Ba₂SrH₃O₃Br₃ [R3] by r²SCAN+D4 -> directionally averaged hole effective mass (harmonic mean) 1.384 mₑ, highest zone-center phonon frequency of the computed cell 3736 cm⁻¹, energy relative to the composition-weighted average of SrHOBr and BaHOBr in their P3m1 forms -2.521 meV/atom
Mg4ZnCdSe6 [P1] by PBEsol+D3 -> directionally averaged hole effective mass (harmonic mean) 0.383 mₑ
Cu₂CdSiS₂Se₂ [C2] by DFT-PBEsol -> directionally averaged hole effective mass (harmonic mean) 0.331 mₑ, arithmetic mean of the Voigt and Reuss shear moduli 28.10 GPa, modulus of elasticity (Hill average) 75.18 GPa, VRH Poisson's ratio 0.338, speed of sound (longitudinal, polycrystalline) 4.776 km/s, S-wave velocity of the polycrystalline material 2.363 km/s
Sc₂STeSe [P2/m] by DFT-r2SCAN -> directionally averaged hole effective mass (harmonic mean) 0.382 mₑ
SrPtWO₆ [P312] by TASK -> directionally averaged hole effective mass (harmonic mean) 1.578 mₑ
BaZrSb2O8 [P-3m1] by DFT-PBEsol (remark: doubtful) -> directionally averaged hole effective mass (harmonic mean) 2.637 mₑ
Rb₂MgZnSTe₂ [Cm] by DFT-r2SCAN -> directionally averaged hole effective mass (harmonic mean) 0.618 mₑ
BaHfV₂O₈ [P3̄m1] by DFT-PBEsol (remark: doubtful) -> directionally averaged hole effective mass (harmonic mean) 2.126 mₑ
ScSI [R3̄m] by TM -> directionally averaged hole effective mass (harmonic mean) 0.760 mₑ
ordered Mg₀.₂Cd₀.₈Te [R3m] by vdW-DF3-opt1 -> directionally averaged hole effective mass (harmonic mean) 0.179 mₑ
Rb2SeO2F4 [I4/mmm] by DFT-HSE06 (remark: doubtful) -> directionally averaged hole effective mass (harmonic mean) 7.061 mₑ
Cs₂Y₂MgCdSe₆ [Amm2] by DFT-PBEsol -> directionally averaged hole effective mass (harmonic mean) 0.538 mₑ, arithmetic mean of the Voigt and Reuss shear moduli 15.29 GPa, modulus of elasticity (Hill average) 37.95 GPa, VRH Poisson's ratio 0.241, speed of sound (longitudinal, polycrystalline) 3.062 km/s
AgAlSiTe2Se2 [C2] by TASK (remark: doubtful) -> directionally averaged hole effective mass (harmonic mean) 1.067 mₑ
CdIn₂SiAs₄ [I4̄2m] by SG4 (remark: doubtful: the gap is so narrow that the bands may be inverted) -> directionally averaged hole effective mass (harmonic mean) 0.061 mₑ
MgZnK₂F₆ [Fm3̄m] by DFT-PBEsol (remark: doubtful) -> directionally averaged hole effective mass (harmonic mean) 4.589 mₑ
Hf2SnS2Se4 [P3m1] by r²SCAN+D3(BJ) -> directionally averaged hole effective mass (harmonic mean) 0.293 mₑ